DFT results

Pd7Tl [Fm-3m] was studied in DFT-PBEsol, where its calculated band gap equals 0.00 eV.
PbCdF4 [P4/mmm] (under 15 GPa) was studied in DFT-HSE06, where its calculated band gap equals 4.56 eV.
Within DFT-PBEsol, Sn4STe3 [R3m] is found to have an elastic stiffness c44 of 38.69 GPa, a ν_VRH of 0.266, a polycrystalline longitudinal sound velocity of 3.320 km/s, a polycrystalline transverse sound velocity of 1.874 km/s and a Debye temperature derived from elastic moduli of 199.6 K.
Cr3Al [Pm-3n] was studied in DFT-PBEsol, where its average DOS within approximately ±0.2 eV of the Fermi level equals 0.697 states/eV per atom, its Hill shear modulus equals 130.7 GPa, its Young's modulus (Voigt–Reuss–Hill average) equals 328.8 GPa, its elastic stiffness c11 equals 438.7 GPa, its elastic stiffness c12 equals 120.7 GPa and its elastic stiffness c44 equals 114.6 GPa.
Within DFT-HSE06, α-PbO2-type GeO2 [Pbcn] (-1% biaxial strain in the (010) plane) is found to have a longest Ge bond length in the first coordination shell of 1.937 Å and an ε⊥ (normal to the (010) plane) of 0.806 %.
Within DFT (LDA), BaSrCuP2 [Cmc2_1] (remark: doubtful: it relaxed to a cell whose proportions differ from the given one's by over 8%) is found to have an atomic volume of 24.5 Å³ per atom.
Within TM, V10Os [C2/m] (remark: doubtful: the cell isn't fully relaxed) is found to have an atomic volume of 13.3 Å³ per atom.
YSi2 [P6/mmm] (+2% uniaxial strain along [0001], other dimensions held) was studied in SevenNet-l3i5 (machine-learned potential), where its strain energy equals 3.229 meV/atom and its uniaxial stress σ (positive in tension) equals 2.641 GPa.
Co3GaAl2 [I4/mmm] (67% unlike-species pairs, I4/mmm ordering) was studied in N12, where its atomic volume equals 11.3 Å³ per atom.
Within MACE-MPA-0 (machine-learned potential), LaIn2BiSe4 [P2/m] (remark: without LO-TO splitting) is found to have a highest phonon wavenumber at q = 0 (without LO–TO splitting) of 154 cm^-1.
Y4Au2ZnGa [R-3m] was studied in DFT-HSE06, where its atomic volume equals 23.3 Å³ per atom.
Within DFT-HSE06, HfCuSiAs [P4/nmm] (sheared by +0.75% between the [001] and [100] axes) is found to have an average DOS within approximately ±0.2 eV of the Fermi level of 0.102 states/eV per atom.